a single Os adatom on Rh(100) was studied in RPBE (remark: the same calculation in r2SCAN+rVV10 missed its lab check on metal adatoms), where its adsorption energy from the free atom (negative if bound) equals -5.723 eV.

a single Co adatom on Mo(110) under 1.5% of biaxial tension was studied in PBEsol (remark: the same calculation in r2SCAN+rVV10 missed its lab check on metal adatoms; functionals disagree on its spin), where its adsorption energy from the free atom (negative if bound) equals -5.244 eV.